Simulation summary

r²SCAN on r²SCAN+rVV10 geometries run on clean Rh(111), C atom (in C8H13Pt; bonded to 3 H and Pt; C-Pt 2.05 Å) of the adsorbed product of the step Pt(MeCp)Me3 → Pt(MeCp)Me2* + Me*, coverage 1.01 × 10¹⁴ cm⁻² (remark: the product may have lower forms; a charge-transfer final state, so the main line may lie higher) finished: Bader charge on core-ionised C, counting the hole's positive charge = -1.02 e, screening electrons gained by the adsorbate with the core hole (Bader count, which overstates charge transfer) = 0.85
GGA-PBEsol run on rocksalt-structured ZnO with substitutional Mn at a cation fraction of 25%, relaxed lattice parameters and positions (zero stress), one Zn36Mn12O48 SQS, no configurational averaging (remark: the same calculation in r2SCAN+rVV10 missed its lab check; an electronic state is unsure; a structure has almost no gap, so the k-mesh may be too coarse) finished: E − E_wz = 176.1 meV per formula unit
HSE run on In-site Sn with added F close to the a-HfO2/a-In2O3 interface, 6.6 Å into the a-In2O3 from interface 1 (remark: one site in one model; the glass itself may hold the carrier; the passivant doesn't stay bonded at the defect; includes a wider rearrangement of the stack; involves a charge at which the stack's own anions bond to each other; this method missed its lab check) finished: E(+2/0) − E_V, with E_V of amorphous In2O3 = 1.77 eV
HSE06 on r²SCAN geometries run on amorphous In-Ga oxide (In:Ga = 1:5), O atom (bonded to 2 Ga at 1.81 to 1.83 Å) (the higher in coupling of 2 such), defect-free, quenched sample 6 (remark: such values missed their lab check; a learned potential made the glass) finished: C_Q(¹⁷O) = 5.77 MHz
HSE run on monoclinic HfO2 [P21/c], F on O's site next to Sc on Hf's site, charge -1, spin 1/2, on the O site with 3 Hf at a mean 2.08 Å, about C1 symmetry, nucleus: Hf with 7 O at 2.07 to 2.24 Å, 3.22 Å from the atom with the most spin (remark: hardly checked against measurements for such a metal; the orbital term is left out, and may be large; the isotropic part lacks core polarization) finished: ¹⁷⁷Hf isotropic hyperfine parameter a_iso = -18.6 MHz, ¹⁷⁷Hf anisotropic hyperfine parameter b (A∥ = a + 2b) = 5.70 MHz
rev-vdW-DF2 run on clean Mo(110), band of the symmetric Mo-C stretch of C bonded to three Mo and O (one mode per cell) at the reacting site after the step W(CO)6 → W(CO)5* + CO*, cell covering 1.1 square nanometres (remark: such values missed their lab check in r2SCAN+rVV10; the product may have lower forms) finished: harmonic frequency ω = 515 1/cm
HSE06 on r²SCAN+rVV10 geometries run on antipolar Pbca phase of HfO2 with Sc and P substituted on 6.25% and 6.25% of the cation sites, respectively, relaxed lattice parameters and positions (zero stress), one Hf28Sc2P2O64 SQS, no configurational averaging (remark: not checked against measurements) finished: HOMO energy relative to the polar Pca2_1 phase, anion-aligned = 0.20 eV, CBO with respect to the polar Pca21 phase, aligned at the anions = -0.28 eV
DD-PBE0 on HSE06 geometries run on GaAs (gallium arsenide), As-B pair (As_Ga–B_Ga), q = +1, S = 1/2, approximate Cs symmetry finished: summed spin population Σρ(As) = 0.83 electrons, summed spin population Σρ(B) = 0.02 electrons, summed spin population Σρ(Ga) = 0.14 electrons
r²SCAN+rVV10 run on (Ca, Zr) co-doped layered hexagonal AlN with 8.33% Ca and 8.33% Zr on the cation sites, layers held flat, epitaxially strained to the (0001) plane of the wurtzite phase at +3% biaxial strain, single Al40Ca4Zr4N48 SQS (remark: not checked against measurements) finished: total energy difference with respect to the wurtzite-phase film = 181.4 meV per formula unit
HSE run on Zn0.67Mg0.33O (wurtzite), Sc content 12.5% of cation sites, compensating cation vacancies 6.25% of cation sites, zero stress, one Zn23Mg16Sc6O48 special quasirandom structure (SQS), single-domain (remark: not checked against measurements) finished: C11 = 172 GPa, C12 = 101 GPa, C13 = 84 GPa, C33 = 106 GPa, C44 = 48 GPa
HSE06-D3(BJ)//r²SCAN+rVV10 run on fluorinated monoclinic ZrO2(-111), with 18.0 F per nm², reaction Zr* + THF(g) → Zr(THF)* at a top Zr atom (originally bonded to 6 F; already out on the surface, 6.4 Å from its lattice site), in a rebuilt form of the surface, 1.33 nm² cell (remark: not checked against measurements; includes a rearrangement of the surface; the surface has many rebuilt forms, and lower ones may exist; the surface is metastable, as it has a lower form) finished: ligand-uptake reaction energy = -1.58 eV
r²SCAN-D4/SMD//B3LYP-D4 run on Ti–O bond cleavage in Ti(OH)2F-OTi(OH)3 (a cluster model of TiO2) by H2O2 in aqueous solution with the reagent's O–O bond left intact, extra explicit waters: 3, etchant: 1 M, path: new group binds to the metal first (remark: this method missed its lab check; includes the metal's uptake of water; the metal may hold too few waters; forms with a further bridge, which can be much lower, were left out) finished: Gibbs free energy of the third intermediate (bond intact, new non-water ligand on the metal) relative to the separated reactants at 25 °C = -56.3 kJ mol⁻¹, fourth transition-state free energy with respect to infinitely separated reactants (titanium–oxygen bond cleavage, 25 °C) = -26.9 kJ mol⁻¹, ΔG of the product complex vs. separated reactants (25 °C) = -33.3 kJ mol⁻¹
r²SCAN run on O-site N with added H close to the a-SiO2/a-InGaZnO4 interface, 6.3 Å into the a-InGaZnO4 from interface 2 (remark: one site in one model; includes a wider rearrangement of the stack; an unsure charge correction; not checked against measurements) finished: H binding energy at fixed charge state q = +2 (free-atom reference, positive = bound) = 3.70 eV
RPBE run on grain-boundary Nb in fcc Cu, S11 (113)[1-10] symmetric tilt boundary, solute concentration at the boundary of 1 atom/0.85 nm² (remark: the same calculation in r2SCAN missed its lab check) finished: impurity segregation energy from substitutional solution in bulk copper, energetically most favourable site (negative if bound) = -0.23 eV
LAK with a full core hole on r²SCAN geometries run on non-crystalline In-Zn oxide of metal composition In:Zn = 5:1, O atom (neighbours In at 2.07 Å (which has 5 O), In at 2.08 Å (5 O), In at 2.08 Å (6 O)), undefected host, quenched structure no. 6, broadening width 1 eV, energies corrected to reproduce the experimental peak in ZnO (remark: not checked against measurements; a learned potential made the glass) finished: X-ray absorption cross-section σ at O K-edge peak 1 of 4 = 1.07 Mb, maximum cross-section σ_max of O K-edge absorption peak 2 of 4 = 0.55 Mb, absolute height of the 3rd of 4 oxygen K-edge absorption peaks = 0.68 Mb, O K-edge absorption cross section at the 4th of 4 peaks = 0.46 Mb
HSE run on gallium dangling bond back-bonded to three N atoms with an Br atom added, near the interface of SiO2 on the polar faces of GaN, 0.7 Å from the SiO2/Ga-face GaN(0001) interface (interface 1), on the GaN side (remark: one site in one model; the passivant doesn't stay bonded at the defect; the defect moves or rebonds away from this site; its depth differs with its charge) finished: integrated spin density in charge state -2 = 0.00 μB, nearest-neighbor distance of the Br atom, to Ga, charge state -2 = 2.307 Å, q_IAO(Br), charge state -2 = -0.13 e
rev-vdW-DF2 run on hydroxylated α-Al2O3(0001) (15.3 bridging OH/nm²), ordered monolayer of the aminosilane C16H34F3NSi (O-H* + R-SiMe2(NMe2) → O-SiMe2R* + HNMe2, R = 12,12,12-trifluorododecyl), surface density 3.41 molecules per nm², 2 in each cell (remark: not checked against measurements) finished: monolayer formation energy per molecule from the uncoated substrate and the vapor (negative values favorable) = -0.22 eV, area-normalised energy of reaction between the uncoated substrate and the vapour (negative when exothermic) = -0.8 eV/nm²
ωB97M-V/SMD//B3LYP-D4 run on aqueous reaction of HF with Hf(OH)3-NH2 (a model cluster for the oxidised surface of hafnium nitride) that breaks the Hf–N bond, extra explicit waters: 3, etchant: 1 M, path: new group binds to the metal first (remark: this method missed its lab check; includes the metal's uptake of water; the metal may hold too few waters) finished: G(reactant complex) − G(separated reactants) at 25 °C = -127.6 kJ mol⁻¹, Gibbs free energy of the first transition state (Hf-F bond formation) relative to the separated reactants at 25 °C = -88.4 kJ mol⁻¹, G_rel of the intermediate after coordination of a new non-water ligand to the metal and before bond cleavage (25 °C, reference: separated reactants) = -167.2 kJ mol⁻¹, relative free energy of TS2 at 25 °C (Hf-N cleavage, separated reactants taken as zero) = -116.8 kJ mol⁻¹, ΔG of the product complex vs. separated reactants (25 °C) = -158.9 kJ mol⁻¹
r²SCAN+rVV10 run on (100)-cut slab of alpha-PbO2-type SnO2 (Pbcn) with 2 cationic layers and vacuum on both sides, Miller indices referred to a 4.7 × 5.7 × 5.2 Å cell, clean surface (remark: not checked against measurements) finished: surface stress σ_s parallel to the 5.23 Å side of the cell (+ tensile, − compressive) = -3.19 N/m, surface stress component perpendicular to the 5.23 Å axis (positive in tension) = -1.08 N/m, surface shear stress magnitude along the 5.23 Å cell vector = 0.00 N/m
B3LYP-D4/C-PCM with no outer waters run on AsO3(C2H3O2)²⁻ (aq), tetrahedral, singlet, ligand bound by 1 carboxyl O; ligand, in any protonation state: acetate finished: As–O(carboxyl) bond length = 1.921 Å, length of the terminal As–oxo bond = 1.674 Å
transition-state theory with Eckart tunneling on CCSD(T)//ωB97X-D3(BJ) run on vapor-phase exchange reaction of SiH(CH3)2(N(CH3)2) with BH3 producing SiH2(CH3)(N(CH3)2) and BH2CH3 (remark: not checked against measurements; the pair may be trapped as a complex) finished: log10 of the high-pressure-limit rate constant (cm³ molecule⁻¹ s⁻¹) at 100 °C = -20.9, log10 of the high-pressure-limit rate constant (cm³ molecule⁻¹ s⁻¹) at 200 °C = -19.5, log10 of the high-pressure-limit rate constant (cm³ molecule⁻¹ s⁻¹) at 300 °C = -18.6, log10 of the high-pressure-limit rate constant (cm³ molecule⁻¹ s⁻¹) at 400 °C = -17.9
rev-vdW-DF2 run on Al(CH3CH(CH2)CH3)3 adsorbed on Al/Sc-terminated Al3Sc(111) precovered with 2.5 CH3CH(CH2)CH3 per nm², 2.03 nm² of surface per periodic cell finished: q_ads (Bader) = -0.39 e, work-function difference between the surface with and without the adsorbate = -0.14 eV, largest harmonic frequency of the adsorbed species = 3019 1/cm
r²SCAN with HSE06 band edges run on ordered Ga0.25Al0.75P [#215], Pd-on-Ga substitution, ordered phase of the alloy (remark: less sure for a partly filled d or f shell) finished: (+/0) charge transition level above the VBM = 0.50 eV, (+/0) charge transition level below the CBM = 1.81 eV, (0/-) charge transition level above the VBM = 1.15 eV, (0/-) charge transition level below the CBM = 1.16 eV, (-/2-) charge transition level above the VBM = 1.92 eV, (-/2-) charge transition level below the CBM = 0.39 eV
DFT-LDA run on polar orthorhombic (Pca21) HfO2 with Ho on 6.25% of the cation sites and compensating vacancies on 1.56% of the O sites, stress-free, one quasi-random Hf30Ho2O63 cell, lowest unconstrained path found for polarization reversal in 32 formula units (remark: not checked against measurements) finished: ferroelectric switching energy barrier = 49.3 meV per formula unit